Simulation summary

r2SCAN+rVV10 run on Na2ZrGeSe4 (space group C2/c) finished: volume = 23.2 Å³/atom
r2SCAN+rVV10 run on CsCaCl3 (space group R-3m) finished: volume = 31.7 Å³/atom
r2SCAN+rVV10 run on Sr2SeI2 (space group Pnma, #62) finished: volume = 35.1 Å³/atom
r²SCAN run on Ir3CoLaB4 (space group P2, #3) finished: volume = 12.5 Å³/atom